DFT results

When neutral V_Rb in tetragonal Rb2NiBr4Cl2 [#139] (36-atom host supercell) is calculated with DFT-r2SCAN (remark: doubtful: a missing or small moment may come from starting with too little spin, or none), the calculated gap between the highest occupied and lowest unoccupied levels is 0.000 eV. When tetragonal Ti3Ru2(110) [#123] (8.6 Å thick) is calculated with DFT-PBEsol, the mean density of states in a window of roughly ±0.2 eV centred on EF is 0.774 states/eV per atom. We ran DFT-HSE06 on tetragonal Sr2AgZn [#123] and found that its calculated Eg is 0.00 eV. We ran MACE-MPA-0 (machine-learned potential) on Mg3Ag2Ga4Al2 [P-3m1] and found that its volume is 19.3 Å^3/atom. When Fe_Li (3-fold site) in anticotunnite Li2O (1 of 16 replaced) is calculated with DFT-r2SCAN (remark: doubtful: a label or description may not fit the structure that was computed), the average bond length at the dopant site (3 nearest neighbors) is 2.199 Å. We ran DFT-PBEsol on trigonal Y3PBi2(10-10) [#164] (14.6 Å thick) and found that its work function is 3.46 eV. We ran rev-vdW-DF2 on Al_In (12-fold site) in tetragonal HfCoIn5 [#123] (1 of 20 replaced) (remark: doubtful: it includes the strain energy of another functional's geometry) and found that its energy of substitution is -0.17 eV. We ran DFT (LDA) on monoclinic GaAl2Sb3 [#9] and found that its calculated direct gap Eg,dir is 0.824 eV. When P_Ge in tetragonal ordered Y2Si0.5Ge0.5S [#119] (1 of 4 replaced) is calculated with WC (remark: doubtful: it includes the strain energy of another functional's geometry), the energy of substitution is -1.81 eV. When monoclinic Ga2Te5 [#12] is calculated with rVV10, the conduction-band effective mass is 0.40 m_0. When neutral V_S (site 2 of 3) in orthorhombic TaMoS3Te [#44] (vs. pure elements, 24 atoms/cell) is calculated with rVV10, the defect formation energy is 3.25 eV. When Sn_Si (6-fold site) in trigonal Zr10Si7 [#162] (1 of 21 replaced) is calculated with DFT-r2SCAN, the energy of substitution is 1.98 eV.